With PBEsol, we obtain for a neutral O vacancy (4-fold site) in CsW3O9 (P6/mmm) (26-atom cell, from the pure elements) a formation energy of 5.29 eV. Calculations on a neutral Mn interstitial in ilmenite-type MnSnO3 (R-3) (40-atom cell, from the pure elements) with r2SCAN (remark: doubtful: it includes the strain energy of another functional's geometry) yield a formation energy of 2.47 eV. With PBE, we obtain for V_{Ge}^× (site 3 of 3) in ordered Ge0.1875Si0.8125 (Cm) (32-atom cell, Si-rich) a formation energy of 3.45 eV. Calculations on V_{Sn}^× (next to 3 Ge and 1 Sn) in Sn3GeSi2 (P3m1) (24-atom cell, from the pure elements) with revTPSS (remark: doubtful: it includes the strain energy of another functional's geometry) yield a formation energy of 2.32 eV. With LAK, we obtain for V_{Si}^× (4-fold site) in Ge2SiN4 (R3m) (28-atom cell, from the pure elements) (remark: doubtful: it includes the strain energy of another functional's geometry) a formation energy of 9.31 eV. With PBEsol, we obtain for V_{Ba}^× (site 1 of 2) in Ba2SrTi3O9 (barium strontium titanium oxide) (Amm2) (30-atom cell, from the pure elements) a formation energy of 9.04 eV. Calculations on O_{i}^× in rutile RuO2 (24-atom cell, Ru-rich) with PET-OMAD-S (machine-learned potential) yield a formation energy of 4.37 eV. With SevenNet-0+D3(BJ) (machine-learned potential), we obtain for Mg_{Si}^× in MgAl2SiO6 (P-3m1) (40-atom cell, from the pure elements) a formation energy of 2.45 eV.